We ran transition-state theory on rev-vdW-DF2//r2SCAN+rVV10 (no better than guessing on published processes) on the initial uptake of MoOCl4 with no inhibitor on TiN(111), with a full layer of NH in the places of the next N versus amorphous SiO2 with 4.1 OH per nm² (10 Pa precursor partial pressure) (remark: this method missed its lab check on sticking probabilities; first steps on ideal surfaces, not a film's selectivity; one patch of a glass that a learned potential made; the limits are for a further step that takes 1 s or no time; the slab has a lower form; this approach missed its lab check on selectivity; uptake on NH-covered TiN may be too high) and found that its lower limit of log10 of the uptake rate on NH-covered TiN over that on SiO2 (550 °C) is 1.4 and its upper limit of log10 of the uptake rate on NH-covered TiN over that on SiO2 (550 °C) is 3.2.